First-principles data

According to DFT (r2SCAN), AlCuGaLaPt4 (P2/m) has an average distance from Al to its 7 nearest neighbors of 2.590 Å and an average distance from Ga to its 7 nearest neighbors of 2.619 Å.